{"compound": "Ag(C3H4N2)(H2O)2+ + C3H4N2 = Ag(C3H4N2)2+ + 2 H2O (in water)", "system": "ligand, in any protonation state: imidazole", "method": "ωB97M-V/SMD//B3LYP-D4 with no outer waters", "remark": "this method missed its lab check; the method's mean absolute error on like measurements is 9.3 log units", "log10 of the binding constant at 25 °C": 6.4, "standard Gibbs energy of reaction at 25 °C [kJ/mol]": -36.3}
{"compound": "hydroxylated TiO2 (anatase) (001), terminal OH density 4.7/nm²", "system": "band of the bend of OH bonded to Ti (mixed with the Ti-O stretch of OH bonded to Ti; the 2nd highest in wavenumber of 4 such; 2 modes per cell), 1.3 nm² cell", "method": "r²SCAN+rVV10", "remark": "the real surface's full reconstruction is left out", "share of the named motion in the band [%]": 68}
{"compound": "rutile GeO2", "space_group": "P42/mnm", "system": "Pd on Ge's site", "method": "DD-RSH-CAM", "remark": "a further charge may be stable", "lowest stable charge [e]": -2}
{"compound": "hydroxylated α-Al2O3(0001), with 15.3 bridging OH per nm²", "system": "band of the rock of CH2 bonded to C and Si (mixed with the Si-C stretch of CH2 bonded to C and Si; the lower in wavenumber of 2 such; one mode per cell) at the reacting site after the step O-H* + Si(nPr)Cl3 → O-Si(nPr)Cl2* + HCl, 1.4 nm² cell", "method": "GGA-PBEsol", "remark": "not checked against measurements; the product may have lower forms; rough, from few k-points", "infrared intensity (per cell, summed over both in-plane directions) [km/mol]": 45}
{"compound": "LiNbO3-type lithium tantalate", "system": "point defect Nb_Ta", "method": "HSE", "remark": "less sure for a partly filled d or f shell; a charge may not be stable; the host's gap is unsure", "transition level above valence band (-1/-2) [eV]": 5.29, "transition level below conduction band (-1/-2) [eV]": 0.14}
{"compound": "diffusion of silicon along the Σ3 (112)[1-10] symmetrical tilt grain boundary in face-centered cubic copper", "method": "r²SCAN", "remark": "this method missed its lab check", "energy of the substitutional Si above the most stable state of Si there [eV]": 0.00, "energy of the pair of substitutional Si and a vacancy on Cu sites above the most stable state of Si there [eV]": 0.67, "energy of the Si interstitial or interstitialcy above the most stable state of Si there [eV]": 1.04}
{"compound": "Si(100)-(2×1), with one OH and one H on each dimer, and every OH on the same side of the row", "system": "N atom (bonded to 2 C and Ta; N-C 1.45 to 1.46 Å, N-Ta 1.98 Å) of intact adsorbed Ta(NMe2)5, coverage 0.85 per nm²", "method": "PBEsol ΔSCF on r²SCAN+rVV10 geometries", "remark": "not checked against measurements; the surface is metastable, as it has a lower form", "core-level N 1s binding-energy shift (relative to N bonded to 2 C and Ta in gaseous Ta(NMe2)5, a mean over 5 such atoms) [eV]": -0.25}
{"compound": "a 6-atom Sb cluster on monolayer 1T-HfS2", "system": "unreacted with the surface", "method": "HSE06+D3(BJ)//r²SCAN+rVV10", "remark": "the same calculation in r2SCAN+rVV10 missed its lab check; the program warned about an electronic state; the flat form isn't level", "energy of the heaped or upright form less the flat-lying form [eV]": -1.94}